formula  symmetry  case  functional  remark  result
an Al vacancy near the interface of Si3N4 on the polar faces of Al0.25Ga0.75N  -  5.8 Å into the Al0.25Ga0.75N from interface 1, the metal face, (0001), of Al0.25Ga0.75N against Si3N4, at a site bonded to 4 N, Fermi level at the VBM of Al0.25Ga0.75N, against fcc Al  HISS  one site in one model; a hybrid's energy for a metal is a doubtful reference; not checked against measurements  formation energy (charge 0) 10.09 eV; formation energy (charge -1) 11.87 eV; formation energy (charge -2) 14.22 eV; formation energy (charge -3) 17.07 eV
MgO  Fm-3m  N on O's site next to N on O's site, charge -1, spin 1/2, about D2h symmetry  DFT-HSE06  -  net spin on all the Mg atoms 0.05 electrons; net spin on all the N atoms 0.89 electrons; net spin on all the O atoms 0.06 electrons
amorphous In-Ga-Zn oxide (In:Ga:Zn = 1:4:1)  -  nearest metal to an H on metal at an O vacancy holding one H (charge -1; with two electrons trapped on metals)  r2SCAN ΔSCF  not checked against measurements; a learned potential made the glass; without the cell's charged background, about 0.2 eV higher per unit of positive charge; some sites may ionize in a larger cell; some sites include a lasting rearrangement of the glass; most sites are probably less stable than at charge +1  core-level Zn 2p binding-energy shift (relative to its element's mean in the defect-free film, lowest of 6 sites where that is Zn) -0.61 eV; core-level Zn 2p binding-energy shift (relative to its element's mean in the defect-free film, highest of 6 sites where that is Zn) 0.51 eV; core-level Zn 2p binding-energy shift (relative to its element's mean in the defect-free film, mean over the 3 sites where it's bonded to 3 O and 1 H) 0.11 eV; core-level Zn 2p binding-energy shift (relative to its element's mean in the defect-free film, mean over the 3 sites where it's bonded to 4 O and 1 H) -0.07 eV
alpha-quartz SiO2  -  P on the Si site neighboring Zr on the Si site (P_Si–Zr_Si), charge 0, spin 1/2, about C1 symmetry, nucleus: Si with 4 O at 1.60 to 1.63 Å, 3.0 Å from the atom with the most spin  PBEsol on HSE06 geometries  this charge is never the stable one  net spin on the atom (in its Voronoi cell) 0.005 electrons
amorphous phase of In-Ga-Zn-O with 2:3:1 cation stoichiometry  -  Ga atom (bonded to 5 O at 1.89 to 2.19 Å), pristine, quenched model 5  DFT-r2SCAN  such values missed their lab check; a learned potential made the glass  quadrupole coupling C_Q of ⁷¹Ga -7.6 MHz; field-gradient asymmetry η 0.77
orthorhombic IrSi  Pnma  Na on the Si site (Na_Si)  PBEsol on r2SCAN geometries  not checked against measurements; may not be converged with the cell's size  solution energy (against bulk Na and bulk Si) 3.85 eV
gaseous W(CO)5(py)  -  name: pentacarbonyl(pyridine)tungsten  binary-encounter-Bethe (BEB) theory on Hartree-Fock orbitals with an ωB97M-V threshold  not checked against measurements; its ionization threshold is unsure  peak total electron-impact ionization cross section 29.9 Å²; electron energy at the peak of the ionization cross section 84 eV
Mo(110)-(2×1) with 0.5 ML of O in threefold hollow sites  -  C atom (bonded to H and 2 C, and to 2 Mo of the surface) of intact adsorbed (benzene)(1,3-cyclohexadiene)ruthenium, areal coverage of 0.89 per square nanometer  PBEsol ΔSCF on r2SCAN+rVV10 geometries  not checked against measurements; partly dissociated, with a bond stretched by over 18%; at best metastable, as a reacted form is lower  core-level C 1s binding-energy shift (relative to C bonded to H, 2 C and Ru in gaseous Ru(C6H6)(chd), a mean over 6 such atoms, after adding the adsorbate-free surface's work function) -1.02 eV
clean CoSi2(111) (Si-Co-Si trilayer at the surface) after uptake of 8.2 S/nm²  -  reaction 1/2 S2(g) → S(surface), lateral cell area of 1.10 nm²  rev-vdW-DF2//r2SCAN+rVV10  not checked against measurements; a rebuilt layer, which a real surface needn't reach  mean reaction energy (from zero up to this coverage) -1.98 eV; mean reaction energy (from 3.6 per nm² up to this coverage) -2.02 eV
thermal ALD of ScSi on Sc/Si-terminated ScSi(010) (axes c < a < b) from ScCp2Cl, then SiHCl3, then H2  -  doses: 10 Pa for 2 s then 100 Pa for 10 s then 100 Pa for 10 s, with 5 s purges  a mean-field microkinetic model on RPBE//rev-vdW-DF2 (worse than guessing on published processes)  this model missed its lab check; the model has no silicide that is richer in Si; the model has no sink for the precursor's carbon, so any that stays limits growth; some by-products' volatility is assumed; saturation is unsure, as dense layers rebuild the surface; no growth of ScSi; that may be false, as this functional puts deposition too far uphill  net Sc growth per cycle (100 °C) 0.00 atoms/nm²; net Sc growth per cycle (200 °C) 0.00 atoms/nm²; net Sc growth per cycle (300 °C) 0.00 atoms/nm²; net Sc growth per cycle (400 °C) 0.00 atoms/nm²
monoclinic HfO2  -  W on the Hf site neighboring the O self-interstitial (W_Hf–O_i), charge +1, spin 1/2, about C1 symmetry, nucleus: O with 3 Hf at 2.03 to 2.17 Å, 2.58 Å from the atom with the most spin  DD-PBE0 on HSE06 geometries  this charge is never the stable one; the sign means little, as η is near 1  quadrupole coupling eQVzz/h of ¹⁷O 0.90 MHz
OH⁻ attack, with N(CH3)4⁺, on the Si-Si bond of SiH-Si in water, at a corner site of a ten-atom Si cluster capped with H that models a Si(111) surface  -  1 M pre-complexed etchant, +3 explicit H2O, associative route  ωB97M-V/SMD//B3LYP-D4  this method missed its lab check  electronic energy of the reactant complex relative to the separated reactants -34.7 kJ/mol; electronic energy of the first transition state relative to the separated reactants (Si-O forms) -15.7 kJ/mol; electronic energy of the first intermediate relative to the separated reactants (adduct) -51.7 kJ/mol; electronic energy of the second intermediate relative to the separated reactants (with the bond broken and a new group on the center) -44.3 kJ/mol; electronic energy of the third transition state relative to the separated reactants (H transfer) -10.1 kJ/mol; electronic energy of the product complex relative to the separated reactants -107.3 kJ/mol